According to DFT (r2SCAN), iridium in Fm-3m (sheared along [11-2] on (111) with all other stress components relaxed to a constant 2 GPa hydrostatic tension, stress and strain in excess of their hydrostatic values) has a true shear stress at a shear strain of 1.4% of 2.90 GPa, a true shear stress at a shear strain of 3.5% of 7.07 GPa, a true shear stress at a shear strain of 7% of 13.1 GPa and a true shear stress at a shear strain of 10.5% of 17.6 GPa.
At the RPBE//r2SCAN+rVV10 level, the etch step (*Si)2(*SiH)SiH + I(g) → (*Si)2(*SiH)Si• + HI(g) (I• taking H) on Si(100)-(2×1), with one H on each dimer atom (1.18 nm² cell) (remark: r2SCAN+rVV10 missed its lab check on barriers; a lower path may exist; semilocal DFT tends to lower or remove radicals' barriers; the products lie above the transition state; the saddle covers only part of the step; without the halogen atom's spin-orbit coupling) shows a saddle-point energy relative to the separated-reactant asymptote of -0.01 eV.
According to HSE06 on r2SCAN geometries, an In atom (bonded to 6 O; 3.60 Å from the defect) at an O vacancy (charge 0; the missing O was bonded to 1 In and 2 Ga; nearest metals Ga at 1.6 Å, In at 1.6 Å, Ga at 2.7 Å, Ga at 3.0 Å and In at 3.2 Å) in amorphous In-Ga oxide (In:Ga = 1:1) (remark: such values missed their lab check, which had only other elements; a learned potential made the glass) has a C_Q(¹¹⁵In) of -275 MHz.
At the LAK on r2SCAN geometries level, a Zn atom (neighbours O at 1.96, 1.99, 2.04 and 2.11 Å; nearest metal Ga at 2.96 Å; 4.58 Å from the defect) at an O vacancy (charge +1; the missing O was bonded to 1 In and 2 Ga; nearest metals Ga at 1.8 Å, Ga at 2.3 Å, In at 3.3 Å, In at 3.3 Å and Ga at 3.5 Å) in amorphous In-Ga-Zn oxide (In:Ga:Zn = 1:2:1) (remark: not checked against measurements; a learned potential made the glass; the isotropic part lacks core polarization; this form is never the stable one in HSE06) shows an isotropic HFCC of ⁶⁷Zn of 8.5 MHz, a principal ⁶⁷Zn hyperfine coupling constant of smallest magnitude of 8.2 MHz, an intermediate-magnitude principal value of the ⁶⁷Zn hyperfine tensor of 8.6 MHz and a largest-magnitude principal value of the ⁶⁷Zn hyperfine tensor of 8.8 MHz.
At the HSE06 ΔSCF on r2SCAN+rVV10 geometries level, a Ti atom (bonded to 4 I, and to N of the surface) of intact adsorbed TiI4 on β-Si3N4(0001) with 6.0 NH2 and 6.0 NH per nm² (coverage 0.67 per nm²) (remark: its lab check passed, but had no case like this; its calibration, in a metal, may not carry over; a bond of the surface opens; less sure, as electrons probably drifted into a level that the hole pulls down; less sure for a transition metal in a compound) shows a Ti 2p3/2 core-level binding energy (CLBE, from the surface's pre-adsorption vacuum level, aligned to one measured peak) of 460.13 eV.
According to DD-RSH-CAM, the point defect Ge_Hf in hafnium zirconate in Cmmm (remark: the carriers may be the host's own; a charge may not be stable) has a (+2/+1) CTL above the VBM of 1.19 eV and a (+2/+1) CTL below the CBM of 5.26 eV.
At the optB88-vdW//rev-vdW-DF2 level, the reaction acac* → CH3C(CH)O* + CH3CO* on Ni/Si-terminated NiSi(111) (acac: acetylacetonate) (remark: not checked against measurements) shows a ΔE of reaction with adsorbates at infinite separation of -0.43 eV.
According to hybrid DFT (HSE06), the (F_i + H_i) complex in α-quartz silicon dioxide (most stable geometry for each charge state) (remark: not checked against measurements) has an Ω_rel at q = 0 of 31.6 Å^3, a slope of the defect formation energy versus biaxial strain in the (001) plane (tensile positive) for charge state 0 of -123 meV/%, a dE_f/dε for uniaxial stress ∥ [100] (ε > 0 in tension, q = 0, min. over orientations) of -91 meV/% and a strain sensitivity of the defect formation energy under [100] uniaxial tensile stress, signed maximum over orientations (q = 0) of -35 meV/%.
According to DFT (r2SCAN), (111) cleavage through a layer of substitutional S on Cu sites in copper in Fm-3m (S coverage 4.52 atoms nm⁻² or 1 per 4 primitive 1×1 cells, no net cell charge, cleavage through a 2.06 Å interlayer gap) (remark: not checked against measurements) has a change in unrelaxed cleavage energy per S atom with respect to the pristine crystal of -1.38 eV, a maximum traction under rigid separation of 15.1 GPa and a relative change in maximum cleavage stress compared with the pristine crystal of -32.2 %.
According to RPBE//rev-vdW-DF2, Ni(CO)3 adsorbed on the Al/Ni termination of NiAl(110) (remark: the same calculation in rev-vdW-DF2 missed its lab check) has a formation energy (reference phases: Ni(s), CH4(g), H2O(g), H2(g)) of 5.53 eV.
At the ωB97M-V//ωB97X-D3(BJ) level, gaseous PMe3 (name: trimethylphosphine) shows an E(cation, optimized) − E(cation, neutral geometry) of -0.72 eV.
According to r2SCAN+rVV10, an adatom of O on free-standing monolayer GaS has a q at EF = E_VBM + Eg/2 of 0.00 e.
At the B2GP-PLYP-D3(BJ)//ωB97X-D3(BJ) level, gaseous CoF4 (name: cobalt tetrafluoride) (remark: not checked against measurements) shows a first vertical ionization energy of 15.10 eV, a vertical electron affinity of 5.12 eV, an adiabatic electron affinity Eea of 5.53 eV and a VDE of the anion of 5.97 eV.
At the ωB97M-V/C-PCM//B3LYP-D4 level, the aqueous reaction H3PO4 + Sn(OH)3(OGa(OH)2(H2O)) → P(O)(OH)2(OGa(OH)2(H2O)) + Sn(OH)4 (undissociated molecules at 1 mol/L in pure water, no explicit solvent) (remark: checked against only a few measurements) shows a Gibbs free energy of reaction at 25 °C of -37.5 kJ/mol.
According to hybrid DFT (HSE06), wurtzite Al0.67Sc0.33N doped with Hf (12.5% of cation sites), charge-compensated by cation vacancies (4.17% of cation sites) (cell and ions relaxed to zero stress, one Al24Sc16Hf6N48 SQS cell, single ferroelectric domain) (remark: not checked against measurements) has an elastic stiffness C11 of 276 GPa, an elastic stiffness C12 of 158 GPa, an elastic stiffness C13 of 132 GPa, an elastic stiffness C33 of 166 GPa and an elastic stiffness C44 of 114 GPa.
At the DFT (PBEsol) level, Ca-Hf co-doped wurtzite GaN with 25% Ca and 25% Hf on the cation sites (zero stress, one Ga24Ca12Hf12N48 SQS supercell, coherent switching path through the planar layered-hexagonal structure) (remark: the same calculation in r2SCAN+rVV10 missed its lab check; real films switch at far lower fields) shows an Ec (intrinsic, max. path slope, forward) of 10.9 MV/cm and a backward intrinsic coercive field (maximum-slope estimate from the switching path) of 11.3 MV/cm.
According to LAK on r2SCAN geometries, an O atom (bonded to 1 In and 4 Zn; 3.12 Å from the defect) at an O vacancy holding one H (charge -1; as H on metal; the missing O was bonded to 1 In, 1 Ga and 2 Zn; nearest metals Zn at 1.6 Å, In at 1.6 Å, Zn at 2.1 Å, Zn at 2.4 Å and Ga at 2.9 Å) in amorphous phase of In-Ga-Zn-O with 1:1:4 cation stoichiometry (remark: such values missed their lab check; a learned potential made the glass; it may ionize in a larger cell; metals trap two of the electrons, and in HSE06 such forms are almost never as stable as charge +1) has a ¹⁷O quadrupolar coupling constant C_Q of -2.38 MHz.
At the ωB97M-V//PBE0-D3(BJ) level, the gas-phase reaction InF3(py) → InF3 + pyridine (py: pyridine) (remark: this method missed its lab check) shows a bond dissociation enthalpy (BDE) at 298 K of 152.4 kJ/mol, a reaction Gibbs free energy at 298 K and 1 bar of 112 kJ/mol, a reaction Gibbs free energy at 500 K and 1 bar of 82 kJ/mol and a reaction Gibbs free energy at 700 K and 1 bar of 53 kJ/mol.
At the PBE0-D3(BJ) level, the gas-phase reaction Ru(C4H6)(CO)3 → Ru(CO)3 + butadiene (C4H6: butadiene) shows a shortest Ru-C distance to the leaving ligand in the reactant of 2.184 Å, a longest ruthenium-carbon distance to the departing ligand in the reactant of 2.201 Å, a total Wiberg-Mayer bond order to the leaving ligand of 1.51, a net charge on the dissociating ligand in the undissociated reactant from Bader analysis of -0.30 e and an electronic dissociation energy to frozen fragments of 527 kJ/mol.
At the CCSD(T)//PBE0-D3(BJ) level, the gas-phase reaction NiCl2 → NiCl + Cl (remark: the program warned about an electronic state; a large T1 diagnostic) shows a bond dissociation enthalpy (BDE) at 298 K of 370.2 kJ/mol.
According to DD-RSH-CAM, zinc-site vanadium in zinc(II) oxide (remark: this method missed its lab check on levels) has a PL band width W(300 K) for electron capture by the +2 state of 0.81 eV.
According to r2SCAN+rVV10, an N atom (bonded to 2 C and Si, and to Mo of the surface) of intact adsorbed SiH3(NiPr2) on bare Mo(110) (coverage 0.89 per nm²) (remark: at best metastable, as a reacted form is lower) has a N–C bond length of 1.51 Å, a N–Si bond length of 1.85 Å, an adsorbate–substrate bond distance d(N–Mo) of 2.43 Å and a height h above the top non-H atom of the adsorbate-free slab of 2.5 Å.
At the DFT (r2SCAN) level, an In atom (bonded to 5 O; 3.69 Å from the defect) at an O vacancy (charge +2; the missing O was bonded to 1 In and 2 Zn; nearest metals In at 2.4 Å, Zn at 2.4 Å, Zn at 2.7 Å, In at 3.6 Å and In at 3.7 Å) in a-In-Zn-O (cation ratio In:Zn = 5:1) (remark: such values missed their lab check, which had only other elements; a learned potential made the glass) shows a C_Q(¹¹⁵In) of 179 MHz and a ηQ of 0.65.
According to r2SCAN+rVV10//rev-vdW-DF2, Co(CH2CHCH2)(CO)2* → Co(CH2CHCH2)(CO)* + CO* on Si-terminated CoSi2(111) (remark: the same calculation in rev-vdW-DF2 missed its lab check; no saddle, as the path falls straight to the products) has a proposed-path barrier height above the adsorbed initial state of 0.27 eV.
At the LAK on r2SCAN geometries level, an O atom (bonded to 3 Ga; 3.92 Å from the defect) at an O vacancy holding one H (charge -1; as H on metal; the missing O was bonded to 3 Ga; nearest metals Ga at 1.5 Å, Ga at 1.7 Å, Ga at 1.9 Å, Ga at 3.3 Å and Ga at 3.5 Å) in a-Ga-Zn-O (cation ratio Ga:Zn = 5:1) (remark: such values missed their lab check; a learned potential made the glass; metals trap two of the electrons, and in HSE06 such forms are almost never as stable as charge +1) shows a ¹⁷O quadrupolar coupling constant C_Q of 6.06 MHz.
At the transition-state theory on CCSD(T)//PBE0-D3(BJ) level, the gas-phase reaction AsH2(OEt) → AsH3 + MeCHO (remark: not checked against measurements) shows a log10(k∞/s⁻¹) at 200 °C of -18.8, a log10(k∞/s⁻¹) at 300 °C of -13.1 and a log10(k∞/s⁻¹) at 400 °C of -9.1.
At the a collision-limit estimate on PBE0-D3(BJ) level, the gas-phase reaction Cr(CO)5(N2) → Cr(CO)5 + N2 (remark: not checked against measurements) shows an upper bound on log10(k∞/s⁻¹) at 200 °C of 7.4, an upper bound on log10(k∞/s⁻¹) at 300 °C of 9.2 and an upper bound on log10(k∞/s⁻¹) at 400 °C of 10.4.
According to PW6B95-D3(BJ)//ωB97X-D3(BJ), the gas-phase protolysis CoCp(CO)2 + HCl → CoCl(CO)2 + CpH (remark: the same calculation in ωB97M-V missed its lab check on transition metals' reaction enthalpies) has an enthalpy of reaction at 298 K of 38.5 kJ/mol.
According to r2SCAN+rVV10, a C atom (bonded to 3 H and C) of intact adsorbed acetic acid on Ru(0001)-(2×2) with 0.25 ML of O in hcp sites (adsorbate coverage of 0.99 per nm²) has a C–H bond length of 1.09 Å, a C-C bond distance of 1.49 Å and a height h above the top non-H atom of the adsorbate-free slab of 3.3 Å.
At the RPBE level, the point defect Pd_Sc in scandium trialuminide in Pm-3m (remark: not checked against measurements) shows a relative formation energy of Pd (most stable site = 0) under extreme Al-rich conditions, at which a native defect forms at no energy cost of 0.00 eV, a relative formation energy of Pd (most stable site = 0) under extreme Sc-rich conditions, at which a native defect forms at no energy cost of 2.96 eV and a relative formation energy of Pd (most stable site = 0) at chemical potentials midway between the two limits of 1.48 eV.
At the harmonic transition-state theory on optB88-vdW//rev-vdW-DF2 level, the reaction AlH(CH3)2* + TiI4* → AlH(CH3)2I* + TiI3* on the Al-terminated Al3Ti(110) surface (remark: the same calculation in rev-vdW-DF2 missed its lab check on barriers; a bond is so stretched that an adsorbate may be little more than its pieces) shows a common logarithm of the rate constant of the back reaction in s⁻¹ per site, at 300 °C and unit coverages of 10.2.
According to r2SCAN+rVV10//rev-vdW-DF2, PH adsorbed on the Al/Ir termination of IrAl(110) (remark: the same calculation in rev-vdW-DF2 missed its lab check) has a formation energy referenced to gas-phase PH3 and H2 of -1.60 eV.